With DFT (PBE), we obtain for Sr2Hf7O16 in R-3, #148 (-1.5% biaxial strain in the (0001) plane) a cell volume per atom of 12 Å3/atom.

Calculations on CsLiCdF4 in P4/mmm with DFT (PBE) yield a cell volume per atom of 21 Å3/atom.